Computed values

r2SCAN+rVV10 gives Na₂CaH₂Cl₂ (#123) a volume of 23.2 Å³ per atom.
MACE-MPA-0 (machine-learned potential) predicts that CuFePt₂F₁₂ (#2) (under uniaxial strain of -2.25% in the [100] direction) has a volume of 13.6 Å³ per atom.
PBE predicts that GeSiCSn (#156) has a volume of 19.0 Å³ per atom.
rigid-ion Morse (force field) gives Ba₃ZrSn₂O₉ (#123) (P = 4 GPa) a volume of 14.0 Å³ per atom.